the reaction CH2* → CH* + H* on Rh(100) by RPBE//rev-vdW-DF2 (remark: not checked against measurements) → energy change of the surface reaction, each species adsorbed on its own -0.74 eV
(0001) surface of AlN with three fluorine atoms for every four outermost aluminum atoms, surface Al atom (bonded to 3 N, and to N of the adsorbate; 1.7 Å below the adsorbate-free surface's top heavy atom) beside intact adsorbed HNMe2, adsorbate coverage of 1.00 per nm² by r2SCAN ΔSCF on r2SCAN+rVV10 geometries (remark: its lab check passed, but had no case like this; the slab has an unscreened polarization field; the slab's own field lowers the top's lines by roughly 0.55 eV against the substrate's; a bond of the surface opens) → Al 2p3/2 core-level shift with respect to the substrate line 0.10 eV, ΔBE_initial(Al 2p3/2) vs. substrate peak -0.05 eV
tetragonal SrTiO3 in I4/mcm, Ir on Ti's site, charge 0, spin 1/2, about C1 symmetry, nucleus: Ti with 6 O at 1.88 to 2.03 Å, 3.91 Å from the atom with the most spin, mean of 2 alike by DD-PBE0 on HSE06 geometries (remark: some of the distortion may be the host's own) → integrated spin magnetization in the atom's Voronoi volume 0.002 electrons
galena (PbS), magnesium interstitial by DD-RSH-CAM → d_min(Mg–S), q = +2 2.45 Å
a-InGaZnO (In:Ga:Zn = 1:3:6), Zn atom (bonded to 3 O; 2.38 Å from the defect) at interstitial H (charge -1; as a hydroxyl; nearest metals Zn at 2.4 Å, Ga at 2.4 Å, Zn at 2.5 Å, Zn at 2.6 Å and Ga at 2.6 Å) by r2SCAN (remark: such values missed their lab check; a learned potential made the glass; metals trap two of the electrons, and in HSE06 such forms are almost never as stable as charge +1; includes a lasting rearrangement of the glass) → ⁶⁷Zn NMR quadrupolar coupling parameter C_Q 16.3 MHz, quadrupolar asymmetry 0.62
MgF2(110), ligand transfer F* + SiCl3(CH3) → Cl* + SiFCl2(CH3), which hands Cl to a top Mg atom (originally bonded to 5 F), 1.58 nm² cell by HSE06-D3(BJ)//r2SCAN+rVV10 (remark: r2SCAN+rVV10 missed its lab check on barriers; a more strongly bound state lies off this path) → largest cumulative energy rise from any state to a later one on the reaction and desorption pathway 0.84 eV
nitrided SiO2 layer on (001)-oriented Si, Si atom (bonded to 1 H at 1.52 Å, 1 O at 1.65 Å and 2 Si at 2.33 to 2.34 Å; bonded to the added H; 1.3 Å into the Si from the interface) at a regular Si-Si bond with added H and OH (charge 0; 1.0 Å into the Si from the interface) in a stack by HSE06 ΔSCF (remark: atoms' shifts narrowly missed their lab check; one small model of the interface; the frozen core made Si's shifts 12% too large in test molecules) → XPS binding-energy shift of Si 2p from the same atom's defect-free value 0.12 eV
tetragonal (P42/nmc) HfO2 with S on 6.25% of the anion sites, stress-free, Hf32O60S4 cell by r2SCAN+rVV10 (remark: not checked against measurements; the tetragonal cell is distorted, and is tetragonal only on average) → orientationally averaged ε_∞ 5.01
SiH3CH3* dissociation to CH3* and SiH3* on the Si-terminated Mo3Si(110) surface at a precoverage of 8.9 Cl nm⁻², surface cell area 1.35 nm² by RPBE//rev-vdW-DF2 (remark: not checked against measurements; the layer rearranges into a higher form than its reference, and a lower one may exist) → energy change of the surface reaction, each species adsorbed on its own 3.12 eV
wurtzite GaN in P63mc, No. 186, lithium-sulfur pair (Li_Ga–S_N), charge 0, spin 1/2, about Cs symmetry, nucleus: N with 4 Ga at 1.94 to 1.96 Å, 3.0 Å from the atom with the most spin, mean of 2 alike by DD-PBE0 on HSE06 geometries → a_iso(¹⁴N) 3.21 MHz, axial part b of the ¹⁴N hyperfine interaction (A∥ = a_iso + 2b) 2.55 MHz, e²Qq/h (¹⁴N) 0.18 MHz, integrated spin magnetization in the atom's Voronoi volume 0.045 electrons
bare anatase TiO2(001) after fluorine-for-oxygen substitution (10.9 O nm⁻² replaced, F:O exchange ratio 2:1), reaction O(surface) + 2 HF(g) → 2 F(surface) + H2O(g), 1.28 nm² surface cell by RPBE//r2SCAN+rVV10 (remark: not checked against measurements; a rebuilt layer, which a real surface needn't reach; the starting surface has a lower form) → average ΔE of reaction over the coverage range from zero to the present coverage -1.12 eV, mean energy of reaction for raising the coverage from 7.0 per nm² to this value -0.66 eV
Ge(001)-(2×1) with no spectator adsorbates around the reaction site, reaction NH2* → NH* + H* (decomposition of an adsorbed fragment; the group's H moves to a surface Ge atom that is two bonds from its site, and its N atom bonds to a surface Ge atom that is bonded to its site) at neighbouring atoms of two dimers in one row (Ge-NH2 and Ge-H), 2.56 nm² surface cell by r2SCAN+rVV10 (remark: this method missed its lab check on barriers; a spin crossing wasn't calculated; a state with two lone dangling bonds may have a lower, spin-polarized form; may be too high, as neighbouring dimers tilt alike at a saddle) → E_a 1.95 eV
Al3Pt2 in P-3m1, No. 164, freestanding 3.11 nm thick membrane with (0001) surface orientation, made, [11-20] transport at 300 K, 30 atomic layers, two Al-terminated surfaces with an as-cut outer Al–Pt interlayer distance of 0.97 Å by PBEsol on rescaled r2SCAN geometries (remark: not checked against measurements) → ballistic conductance per unit width at E − E_F = -0.2 eV 20.5 G₀/nm, ballistic conductance per unit width at E − E_F = -0.1 eV 20.1 G₀/nm, ballistic conductance per unit width at E − E_F = +0.1 eV 17.8 G₀/nm, ballistic conductance per unit width at E − E_F = +0.2 eV 16.6 G₀/nm
single Pt atom adsorbed on the Ag(111) surface at a biaxial tensile strain of 3% by r2SCAN+rVV10 (remark: not checked against measurements) → activation energy for adatom hopping along the easiest direction 0.061 eV
amorphous In-Ga-O with In:Ga = 2:1, O atom (of a hydroxyl; neighbours In at 2.10 Å (which has 6 O), In at 2.12 Å (6 O); H at 0.982 Å; 0.98 Å from the defect) at interstitial H (charge +1; as a hydroxyl; nearest metals In at 2.5 Å, In at 2.5 Å, In at 2.6 Å, In at 2.9 Å and Ga at 3.0 Å) by LAK with a full core hole on r2SCAN geometries (remark: such values missed their lab check; a learned potential made the glass) → O K-edge onset energy relative to that of the same atom in the defect-free cell 1.45 eV, shift in the center of gravity of the O K-edge absorption relative to the same atom without the defect 0.75 eV
a-InGaZnO (In:Ga:Zn = 1:2:1), O atom (of a hydroxyl; neighbours Ga at 1.85 Å (which has 4 O), Zn at 2.10 Å (4 O), Zn at 2.23 Å (3 O); H at 1.017 Å; 1.02 Å from the defect) at interstitial H (charge -1; as a hydroxyl; nearest metals Ga at 2.2 Å, Zn at 2.4 Å, Zn at 2.5 Å, Ga at 2.5 Å and Zn at 2.6 Å) by LAK on r2SCAN geometries (remark: such values missed their lab check; a learned potential made the glass; metals trap two of the electrons, and in HSE06 such forms are almost never as stable as charge +1; includes a lasting rearrangement of the glass) → ¹⁷O quadrupole coupling C_Q (eQV_zz/h) 4.63 MHz, quadrupolar asymmetry 0.86
rhombohedral LaAlO3 in R-3c, Sr on La's site, in its lowest form at each charge by HSE06 (remark: rough, as the host's stress is far from linear; not checked against measurements) → lowest of the three principal elastic dipole components, charge -1, Fermi level pinned to the VBM (positive = lattice dilation) -0.1 eV, middle of the three eigenvalues of the elastic dipole P, charge state q = -1, Fermi level pinned at the VBM, P > 0 for expansion -0.1 eV, maximum principal elastic dipole, charge -1, E_F − E_VBM = 0 (positive for expansion) 1.5 eV
bixbyite Y2O3, fluorine-hafnium pair (F_O–Hf_Y), charge 0, on the Y site with 6 O at 2.25 to 2.33 Å, atom: F with 4 Y at 2.28 to 2.44 Å and 5 O at 2.56 to 2.66 Å, part of the defect by PBEsol ΔSCF on r2SCAN geometries (remark: such values missed their lab check, which had only other elements) → F 1s core-level shift with respect to F_O in the +1 charge state -1.47 eV
SiC in F-43m, interstitial He at the Si core of the 90° Shockley partial, Burgers vector 1/6⟨112⟩, line along ⟨110⟩, glide plane (111), core structure: glide set, with the double-period reconstruction, one defect per 12.3 Å of line by dielectric-dependent r2SCAN hybrid on r2SCAN geometries (remark: the same calculation in r2SCAN missed its lab check in Si) → binding energy to the dislocation in charge state 0 (positive = attractive) 1.15 eV
gas-phase ligand exchange Al(CH3)2Cl + Al(N(CH3)2)3 → Al(N(CH3)2)(CH3)2 + Al(N(CH3)2)2Cl by ωB97X-D3(BJ) → first reactant's reacting Al–Cl bond length 2.11 Å, Mayer bond order of the reacting Al-Cl bond in the first reactant 1.14, Hirshfeld atomic charge on aluminum in reactant 1 0.58 e, Al–N bond length (reacting bond, second reactant) 1.78 Å, Mayer bond order of the reacting Al-N bond in the second reactant 1.11, q_Hirshfeld(Al) in reactant 2 0.58 e
the aqueous cleavage of the Si-H bond of Si(SiH3)3-H (a cluster model of silicon) by F⁻, 6 further explicit waters, etchant at 1 mol/L, associative path by ωB97M-V/C-PCM//B3LYP-D4 (remark: this method missed its lab check) → overall free-energy barrier ΔG‡ (25 °C, largest climb from the reactants or any earlier minimum) 118.7 kJ mol⁻¹, log10(k_Eyring/s⁻¹) per bond at 25 °C with 1 mol/L etchant -8.0
diamond cubic Si, gold-manganese pair (Au_Si–Mn_i), charge 0, spin 2, about Cs symmetry, nucleus: Au with 4 Si at 2.33 to 2.47 Å and 1 Mn at 2.54 Å, part of the defect, 2.54 Å from the atom with the most spin by r2SCAN on HSE06 geometries (remark: sensitive to the k-mesh) → integrated spin magnetization in the atom's Voronoi volume -0.085 electrons
amorphous In-Ga-Zn oxide (In:Ga:Zn = 3:1:1), O atom (neighbours Ga at 1.98 Å (which has 4 O), In at 2.05 Å (4 O), In at 2.06 Å (5 O), Zn at 2.11 Å (4 O); 1.87 Å from the defect) at an O vacancy (charge +2; the missing O was bonded to 3 In and 1 Zn; nearest metals Zn at 2.1 Å, In at 2.3 Å, In at 2.4 Å, In at 2.6 Å and Ga at 3.8 Å) by r2SCAN with a full core hole (remark: such values missed their lab check; a learned potential made the glass) → O K-edge onset energy relative to that of the same atom in the defect-free cell 0.39 eV, shift in the center of gravity of the O K-edge absorption relative to the same atom without the defect -0.14 eV
the transition state of the gas-phase ligand exchange SiH2(CH3)(N(CH3)2) + Al(CH3)3 → SiH(CH3)2(N(CH3)2) + AlH(CH3)2, singlet path by ωB97X-D3(BJ) → Si-H distance (breaking bond) 1.65 Å, Mayer bond order (MBO) of the Si–H bond being broken 0.42, Al-C distance (breaking bond) 2.06 Å, Mayer bond order (MBO) of the Al–C bond being broken 0.69, bond-forming Si···C distance 2.34 Å, MBO of the forming Si–C bond 0.46
H interstitial defect in the vicinity of the monoclinic ZrO2(001)/a-SiO2 interface, 0.7 Å inside a-SiO2 from interface 1, coordinated by 1 O (q = +1) or 1 Si (q = -1) by HISS (remark: one site in one model; its depth differs with its charge; the same calculation in HSE06 missed its lab check) → +1/-1 transition energy with respect to the valence-band top of monoclinic ZrO2 4.99 eV
IrSi in Pnma, No. 62, sodium diffusion by exchange with a vacancy, Si-substitutional, in a pair with V_Si, axes chosen so that c > a > b by RPBE on r2SCAN geometries (remark: the same calculation in r2SCAN missed its lab check; may not be converged with the cell's size; an upper bound) → E_a for diffusion at constant c_v 0.72 eV
gaseous Cr(CO)4(NH3), name: amminetetracarbonylchromium by ωB97M-V//ωB97X-D3(BJ) → ΔE_relax (anion, neutral geometry → anion geometry) -0.18 eV
amorphous In-Zn-O with In:Zn = 5:1, O atom (bonded to 3 In and 1 Zn; 2.68 Å from the defect) at an O vacancy with one H 2.3 Å away (charge -1; as H on metal; the missing O was bonded to 1 In and 2 Zn; the metals nearest to the vacant site are Zn at 1.5 Å, Zn at 1.6 Å, In at 1.8 Å, In at 3.0 Å and In at 3.7 Å) by r2SCAN (remark: such values missed their lab check; a learned potential made the glass; it may ionize in a larger cell; metals trap two of the electrons, and in HSE06 such forms are almost never as stable as charge +1) → ¹⁷O quadrupole coupling C_Q (eQV_zz/h) -2.06 MHz, quadrupolar asymmetry 0.57
InP (F-43m) with a substitutional mercury concentration of 1.2×10²¹ cm⁻³ (6.25% of the indium sublattice), ordered neutral dopants, r2SCAN+rVV10 lattice parameters of the pristine host, spin-orbit coupling neglected by HSE06 on r2SCAN geometries (remark: not checked against measurements) → rms hole–defect scattering matrix element of the dopant multiplied by supercell volume Ω, for q = 0.76 Å⁻¹ at 0.25 eV from the valence band maximum 100 eV Å³
the aqueous cleavage of the Si-O bond of Si(OH)2F-OSi(OH)3 (a cluster model of SiO2) by HF, 2 further explicit waters, etchant at 1 mol/L, associative path by ωB97M-V/SMD//B3LYP-D4 (remark: this method missed its lab check) → electronic complexation energy (reactant complex minus separated reactants) -52.5 kJ mol⁻¹, E_elec rel. to isolated reactants (TS1, Si-F formation/H transfer) -26.8 kJ mol⁻¹, electronic energy of the first intermediate (adduct) relative to the separated reactants -51.9 kJ mol⁻¹, relative electronic energy of TS2 (H transfer, separated reactants as zero) -30.3 kJ mol⁻¹, E_el(INT2, adduct) − E_el(separated reactants) -38.1 kJ mol⁻¹, electronic energy of TS3 (Si-O bond cleavage) relative to the separated reactants -33.5 kJ mol⁻¹
HfN in Fm-3m, I migration by the interstitial mechanism, at rest I takes a site of N and pushes that atom out, at the highest saddle for diffusion in three dimensions, I next to 4 N and 4 Hf, host N/Hf displaced off the lattice sites by r2SCAN (remark: rough, from a coarse k-mesh) → relaxation volume ΔV_rel 40.8 Å3
an O vacancy near the interface of HfO2/SiO2 on Si(001) (model 2), 3.7 Å into the amorphous HfO2 from interface 3, the second interface of SiO2 with HfO2, at a site bonded to 3 Hf by HISS (remark: one site in one model; a metastable level in HSE06; a lower structure may be missing; the same calculation in HSE06 missed its lab check) → E_t − E_v (+2/+1), Si 1.38 eV